Computed values

## amorphous Al2O3 with 7.2 OH per nm², surface Al atom (bonded to 5 O, and to F of the adsorbate; 3.5 Å below the adsorbate-free surface's top heavy atom) beside reacted XeF2 (split into Xe (with no bond to the surface) and 2 × F (on Al)), coverage 0.90 per nm²
PBEsol ΔSCF on r2SCAN+rVV10 geometries results
remark: its lab check passed, but had no case like this; one small patch, and a learned potential made the glass; the surface is metastable, as it has a lower form; other products may be lower
XPS chemical shift of Al 2p3/2 from the substrate component: -0.08 eV

## clean (110) surface of NiAl, surface Al atom (bonded to 6 Ni and 4 Al, and to Cl of the adsorbate; 0.1 Å above the adsorbate-free surface's top heavy atom) beside intact adsorbed MoOCl4, adsorbed at an areal density of 1.08/nm²
PBEsol ΔSCF on r2SCAN+rVV10 geometries results
remark: its lab check passed, but had no case like this; may be in another magnetic state; at best metastable, as a reacted form is lower
XPS chemical shift of Al 2p3/2 from the substrate component: 0.38 eV

## clean (110) surface of RuAl, surface Al atom (bonded to 6 Ru and Al, and to F of the adsorbate; 0.2 Å above the adsorbate-free surface's top heavy atom; one of 2 alike) beside intact adsorbed MoF6, adsorbed at an areal density of 1.00/nm²
r2SCAN ΔSCF on r2SCAN+rVV10 geometries results
remark: its lab check passed, but had no case like this; partly dissociated, with a bond stretched by over 18%; at best metastable, as a reacted form is lower
XPS chemical shift of Al 2p3/2 from the substrate component: 0.73 eV
initial-state Al 2p3/2 chemical shift referenced to the substrate signal: 0.76 eV
core-hole screening contribution to the Al 2p3/2 BE shift relative to the substrate signal: -0.03 eV

## clean (10-10) surface of AlN, surface Al atom (bonded to 3 N, and to O of the adsorbate; level with the adsorbate-free surface's top heavy atom; Al-N 1.80 to 1.90 Å, Al-adsorbate O 1.86 Å) beside reacted acetic acid (split into C2H3O2 (on Al) and H (on N)), adsorbed at an areal density of 1.08/nm²
r2SCAN ΔSCF on r2SCAN+rVV10 geometries results
remark: its lab check passed, but had no case like this; other products may be lower
XPS chemical shift of Al 2p3/2 from the substrate component: 0.42 eV
initial-state Al 2p3/2 chemical shift referenced to the substrate signal: 0.15 eV
core-hole screening contribution to the Al 2p3/2 BE shift relative to the substrate signal: 0.27 eV